Compound, Space group, Theory, Formation energy from the elements [eV atom⁻¹]
CaLaN4, C2, DFT (r2SCAN), -0.8
LiZrS2, "R-3m, #166", r2SCAN+rVV10, -1.8
La2IrCu, "P21/m, #11", DFT (r2SCAN), -0.5
K4TeO5, I4, DFT (r2SCAN), -1.6
thortveitite-type Sc2Ge2O7, "C2/m, #12", r2SCAN+rVV10, -2.8
K2Hg3Ge2S8, C2, r2SCAN+rVV10, -0.7
TaRu2, "I4/mmm, #139", DFT (r2SCAN), -0.1
Sc2SiSe, "I41/amd, #141", DFT (r2SCAN), -1.3